First-principles data

Q: What does r²SCAN+rVV10 give for a single Ru adatom on W(110) with Cu in a quarter of its top layer (remark: the added element's arrangement is assumed)?
A: The distance to the closest W atom at the energetically most favorable site is 2.39 Å, the elevation above the unadsorbed surface's outermost atom at the energetically lowest site is 1.77 Å, the Bader charge in the ground-state adsorption site is -0.63 e and the abs(μ$_{spin}$) on the adatom (Hirshfeld, lowest site) is 0.00 μB.

Q: What does ωB97M-V/SMD//B3LYP-D4 with 12 explicit outer waters give for the aqueous equilibrium [SiO2(OH)2]²⁻ + C2H4O3 ⇌ [SiO(C2H2O3)(OH)2]²⁻ + H2O (ligand, in any protonation state: glycolate) (remark: not checked against measurements, and ωB97M-V/SMD's mean absolute error on binding constants is 1.8 log units)?
A: The log K at 25 °C is 7.2 and the Δ$_r$G° at 25 °C is -40.9 kJ mol⁻¹.

Q: What does LDA on r²SCAN+rVV10 geometries give for a free-standing (110) film of 6 cation layers cut from tetragonal (P42/nmc) HfO2 (indexed on a 3.6 × 3.6 × 5.2 Å cell, 1×2 cell, bare, held to its symmetry) (remark: not checked against measurements)?
A: The bulk energy difference ΔE, parent phase minus monoclinic (P21/c) phase is 114.6 meV per cation.

Q: What does LDA give for the P21/c monoclinic phase of HfO$_2$ with Lu dopants on 3.12% of cation sites and Nb co-dopants on 3.12% (no applied stress, one SQS realization with cell contents Hf$_{30}$LuNbO$_{64}$) (remark: not checked against measurements)?
A: The shortest edge length of the pseudo-cubic unit cell is 5.050 Å, the middle pseudocubic lattice parameter is 5.144 Å and the max(a$_{pc}$, b$_{pc}$, c$_{pc}$) is 5.214 Å.

Task: estimate the rev-vdW-DF2//r²SCAN+rVV10 result for the reaction O-H* + MoO2Cl2 → O-MoO2Cl* + HCl at a full inhibitor layer of butyltrihydroxysilane (bound by Si(nBu)(OH)3 + H* → SiC4H11O2* + H2O; 2.8 per nm²), less one molecule per cell, on amorphous SiO$_2$ with 4.1 OH/nm² (lateral cell area: 1.45 nm²) (remark: not checked against measurements; one patch of a glass that a learned potential made; the slab has a lower form).
Answer: ΔE‡ relative to the separated reactants -0.34 eV, barrier height measured from the adsorbed state 0.42 eV, ΔE$_r$ for forming the adsorbed products from the non-interacting reactants -0.78 eV and overall energy change of reaction from isolated reactants to isolated products -0.38 eV

Task: estimate the HSE06 on r²SCAN geometries result for an O atom (bonded to 2 In and 1 Zn; 3.36 Å from the defect) at an O vacancy (charge 0; the missing O was bonded to 2 In and 1 Ga; nearest metals In at 1.7 Å, Ga at 1.7 Å, In at 1.8 Å, Zn at 3.4 Å and In at 3.8 Å) in amorphous InGaZnO4 of low density (4.75 g/cm³) (remark: such values missed their lab check; a learned potential made the glass).
Answer: NQCC C_Q for ¹⁷O 3.29 MHz

Q: What does PBEsol ΔSCF on r²SCAN+rVV10 geometries give for a surface Ir atom (bonded to O and 9 Ir, and to C of the adsorbate; 1.0 Å below the adsorbate-free surface's top heavy atom) beside intact adsorbed COS on Ir(111)-(2×2) with 0.25 ML of O in fcc sites (θ = 0.98 nm⁻²) (remark: its lab check passed, but had no case like this; at best metastable, as a reacted form is lower)?
A: The Ir 4f7/2 core-level binding energy (CLBE, Fermi-level reference, aligned to one measured peak) is 60.80 eV and the Ir 4f7/2 binding energy shift relative to the substrate peak is -0.01 eV.

Q: What does HSE06 give for In on Sb's site in orthorhombic Sb2Se3 (Pnma) (on the 4c site with 5 Se neighbours at a mean 2.84 Å) (remark: a further charge may be stable; a charge may not be stable; a lower state may be missing)?
A: The lowest value of q among the stable charge states is -2 e.